Computed values

* Fr2RuO2F4 (C2/m, No. 12): r²SCAN ΔHf -2.13 eV/atom
* C24H26N2O18 (P-1, No. 2): r2SCAN+SOC valence-band spin splitting Δv 0.00 meV, linear-in-k valence-band spin-splitting parameter 0.00 eV Å, CB spin splitting 0.00 meV, conduction-band spin-splitting coefficient α 0.00 eV Å